Simulation summary

compound; space group; system; theory; remark; result; measured
AlP (aluminium phosphide); No. 61; -; DFT-r2SCAN; -; clamped-ion permittivity ε_∞ computed with the r2SCAN functional 7.12; AlP (F-43m): electronic permittivity = 7.56
PbZn₁₆Sn₇O₃₂; No. 12; -; r2SCANh; -; enthalpy of formation -1.68 eV per atom; -
Y₂Co₂BeSi; No. 12; -; DFT-r2SCAN; -; bulk modulus 102 GPa; -
SO₂ (sulphur dioxide); No. 41; -; evGW0 from r2SCAN; -; E_g^dir (evGW₀) 7.66 eV; -
Ni₄Zn₂AlGe(312) surface; No. 139; spin polarisation off; DFT-r2SCAN; -; specific surface energy 1.63 J m⁻²; -
Hf₁₆Al₃₁; No. 38; spin polarisation off; DFT-r2SCAN; -; average volume per atom 17.4 Å^3/atom; -
CsBa2Ir2Si7; Cmcm; -; DFT-PBEsol; -; "theoretical density 6.34 g cm⁻³; N(E_F) 0.36 per eV per atom"; -
HfAl₂; No. 141; -; DFT-r2SCAN; with spin-orbit coupling; energy above the convex hull of competing phases 41 meV per atom; -
CuMgVO₄; No. 74; -; r2SCAN+U; -; magnetization M 0.00 μ_B/atom; -
post-perovskite magnesium metagermanate; No. 63; neutral vacancy on the O sublattice (V_O); r2SCAN with the RPA's correction; -; RPA-corrected oxygen vacancy formation energy 5.05 eV; -
RhInSn; No. 69; -; DFT-r2SCAN; -; magnetization M 0.00 μ_B/atom; -
Sc₃Hf₁₁C₁₃; No. 166; pair: Hf Sc; PET-OMATPES, in a cluster expansion on structures that the potential relaxed and DFT didn't; not scaled to DFT; energy of ordering from an MLFF-trained cluster expansion scaled to density functional theory 16 meV per atom; -
Ba₁₂MoSn₄P₁₁; No. 1; -; DFT-HSE06; -; theoretical min. direct gap 0.73 eV; -
K2MgNb2O4F6; Fmm2; (100) surface; HSE06, with the vacuum from r2SCAN+rVV10; -; "IP_HSE06 9.11 eV; E_vac − E_CBM (HSE06, most stable face) 5.66 eV"; -
CuTcO4; Cmcm; -; r2SCAN+U+rVV10; -; "theoretical density 4.84 g cm⁻³; energy above the convex hull of competing phases -7 meV per atom"; -
Al4CON2; I-42m; -; DFT-HSE06; -; theoretical VBM–CBM gap 3.02 eV; -
BaIrGeO; No. 129; -; r2SCAN+rVV10; -; average volume per atom 18.8 Å^3/atom; -
Zr26N27; Fm-3m; -; DFT-r2SCAN; -; bulk modulus 255 GPa; -
Cs24Th11TiSe36; Cm; -; HSEsol; -; theoretical VBM–CBM gap 2.41 eV; -
VO₂ (vanadium dioxide); No. 129; -; DFT-r2SCAN; -; "theoretical density 4.42 g cm⁻³; cohesive energy per atom 5.95 eV per atom"; "VO2 (monoclinic, P21/c): cohesive energy = 5.9241 eV per atom (0 K); VO2 (monoclinic, P21/c): density = 4.65 g/cm³ (X-ray density)"
Al₂TeSe₂; No. 9; -; r2SCAN+rVV10; -; average volume per atom 26.9 Å^3/atom; -
Ti₁₃Sn₈N₇; No. 166; -; DFT-r2SCAN; -; average volume per atom 14.9 Å^3/atom; -
ordered Sn₀.₀₂₅Ge₀.₆₂₅Si₀.₃₅; No. 81; -; DFT-r2SCAN; -; "theoretical density 4.39 g cm⁻³; energy above the convex hull of competing phases 18 meV per atom; cohesive energy per atom 4.12 eV per atom"; -
ordered Nd₂Te₀.₅Se₂.₅; No. 11; -; r2SCAN+rVV10; -; average volume per atom 27.4 Å^3/atom; -
La₃Bi₅O₁₂; No. 2; -; r2SCAN+U; -; average volume per atom 18.1 Å^3/atom; -
SnGe4O9; C2; interstitial Cu; r2SCAN, against HSE06's band edges; -; "donor energy level below the bottom of the conduction band 1.87 eV; deepest defect transition level, from the nearer of the VBM and CBM 1.87 eV; energy of the defect's acceptor level (E_VBM = 0) 2.80 eV"; -
Ba3LaBC25F5; P3; -; DFT-r2SCAN; -; "theoretical density 3.87 g cm⁻³; energy above the convex hull of competing phases 35 meV per atom; cohesive energy per atom 6.96 eV per atom; N(E_F) 0.19 per eV per atom"; -
Ti2C; R-3m; -; DFT-r2SCAN; -; magnetization M 0.00 μ_B/atom; -
MgHf₃N₄; No. 221; element: N; r2SCAN, initial state alone; -; "average nitrogen 1s XPS binding energy (initial-state estimate) 396.99 eV; range of initial-state N 1s binding energies across sites 0.72 eV"; -
MgCu2-type YPt₂; -; -; DFT-PBEsol; -; magnetization M 0.00 μ_B/atom; -
Sc₆B₈NF; No. 156; -; a learned potential, on slabs that it relaxed and DFT didn't; -; "mean surface energy γ of the equilibrium morphology (slabs relaxed by ML force field, not by DFT) 0.76 J m⁻²; percentage area of the dominant form in the equilibrium habit, from slabs optimised with a machine-learned interatomic potential and not DFT 81 %; equilibrium crystal shape (ECS) flatness (slabs relaxed by ML potential, not DFT) 7.88; equilibrium morphology elongation (slabs optimised with an ML potential, not with DFT) 1; ECS sphericity from MLFF-relaxed slabs without DFT relaxation 0.50"; -
CaAu; No. 62; -; DFT-r2SCAN; -; average volume per atom 25.1 Å^3/atom; -